formula & system & functional & remark & number of contacts per unit area between film Ti and electrode Sr atoms [per nm²] & shortest Ti(film)–Sr(electrode) distance [angstrom] & mean separation of film Ti and electrode Sr atoms in contact across the interface [angstrom] & number of contacts per unit area between film Pb and electrode Sr atoms [per nm²] & shortest Pb(film)–Sr(electrode) distance [angstrom] & mean separation of film Pb and electrode Sr atoms in contact across the interface [angstrom] \\
\hline
a shorted capacitor of tetragonal (P4mm) PbTiO3 (001) on SrO-ended SrRuO3(001) and under SrO-ended SrVO3(001) & 17 cation planes thick, ending in TiO2, cubic perovskite SrRuO3 and cubic perovskite SrVO3 strained to fit the film, abrupt single-domain model, polarized away from the top interface, at the interface that the polarization points toward & r2SCAN+rVV10 & not checked against measurements & 26.6 & 3.43 & 3.43 & 6.6 & 3.99 & 3.99 \\